LiLaZn2Ge2 (space group #164); r2SCAN meta-GGA; spectral reflectance R(λ) at 450 nm: 49 %; spectral reflectance R(λ) at 550 nm: 49 %; spectral reflectance R(λ) at 633 nm: 49 %; spectral reflectance R(λ) at 650 nm: 50 %
TiRh5Ga4 (space group #123); r2SCAN meta-GGA; atomic volume: 13.8 A^3/atom
Gd4N2Se2S (space group #12); r2SCAN meta-GGA; antiferromagnetic transition temperature: 8.9 K; mean-field estimate of the ordering temperature: 14 K; Curie–Weiss temperature: -22 K
Na2CuRhO4 (space group P2/m); r2SCAN meta-GGA; compression modulus: 129 GPa
C6H9F6NdO9 (space group P-1); HSE06 hybrid DFT (remark: 4f levels left out); theoretical Eg (direct): 6.46 eV
Ti2Pd4Au3 (space group #12); r2SCAN meta-GGA; Fermi-level density of states g(EF) in the presence of SOC: 0.53 per eV per atom
CsKGa2Cl8 (space group #148); r²SCAN+rVV10; n(Cs 5p) per atom summed over filled states: 6.0; centroid of the occupied Cs 5p PDOS (E_VBM = 0): -5.42 eV; n(K 3p) per atom summed over filled states: 6.0; centroid of the occupied K 3p PDOS (E_VBM = 0): -10.89 eV; n(Ga 4s) per atom summed over filled states: 0.8; centroid of the occupied Ga 4s PDOS (E_VBM = 0): -7.25 eV
perovskite CaTcO3; r²SCAN shifted to the HSE06 gap; na(589 nm): 2.74; refractive index at 589 nm for light polarized along b: 2.67; index of refraction for c-polarized light (589 nm): 2.69
Mg5Cu2Ga5 (space group #12); r2SCAN meta-GGA; dNN(Cu–Ga): 2.44 Å; first-neighbor distance r(Ga–Ga): 2.56 Å; dNN(Mg–Cu): 2.76 Å
PtIr2Te6 (space group #12); r²SCAN+rVV10; E_f: -0.32 eV atom⁻¹
Ti4V2Si3C3 (space group #15); r2SCAN meta-GGA; plasma energy ħω_p: 3.59 eV; Fermi velocity vF (rms): 3.79 ×10⁵ m/s; interconnect figure of merit ρλ: 15.6 ×10⁻¹⁶ Ω m²; minimum plasma frequency: 2.60 eV; maximum plasma energy ħω_p: 4.03 eV; resistivity × MFP along the best axis: 12.9 ×10⁻¹⁶ Ω m²
In5As3S3 (space group Pmm2); r²SCAN+rVV10; ratio of bulk modulus to shear modulus: 2.50; speed of sound (longitudinal): 3.42 km/s; transverse elastic wave velocity vt: 1.75 km/s; average sound velocity: 1.96 km/s; θD: 192 K; minimum lattice contribution to the thermal conductivity: 0.42 W/(m·K)
Eu(CH3ON)2(HCO2)3 (space group #5); r²SCAN shifted to the HSE06 gap; refractive index extrapolated to infinite wavelength: 1.59; ε∞: 2.53; index of refraction at 589 nm: 1.62; birefringence Δn at long wavelengths: 0.018; birefringence (λ = 589 nm): 0.022; reciprocal dispersive power: 20
YbNiGe (space group Pnma); HSE06 hybrid DFT; theoretical energy gap: 0.00 eV
YCl2F (space group #71); r²SCAN+rVV10; dNN(Y–F): 2.16 Å; dNN(Y–Cl): 2.66 Å
TiNbGa (space group #194); r2SCAN meta-GGA; product of resistivity and electron mean free path along the least favourable axis: 27.5 ×10⁻¹⁶ Ω m²